{"formula": "individual iridium atom adsorbed on the (110) surface of copper under an equibiaxial compressive strain of 1.5%", "xc": "transition-state theory on PBEsol with r2SCAN+rVV10's prefactor", "remark": "not checked against measurements; the adatom is metastable, as it's lower once it enters or rearranges the surface; the prefactor is assumed, and may be tenfold off", "rate per path of exchange with a surface atom (25 °C) [s⁻¹]": 1.3e+09, "rate per path of exchange with a surface atom (100 °C) [s⁻¹]": 6.6e+09, "rate per path of exchange with a surface atom (250 °C) [s⁻¹]": 4.2e+10, "rate per path of exchange with a surface atom (400 °C) [s⁻¹]": 1.2e+11}